Computed values

We ran GGA-PBEsol on a (11-20) slab of InTeS$_{2}$ (R-3m) (7.5 Å thin film) (remark: doubtful) and found that its workfunction is 4.62 eV.

When Au$_{\mathrm{Ni}}$ (q = 0) in Hf-Ni-Au compound HfNi$_{4}$Au (F-43m) (24 atoms per supercell, pure elements as reference) is calculated with HSE (remark: doubtful: it includes the strain energy of another functional's geometry), the defect formation energy is 0.63 eV.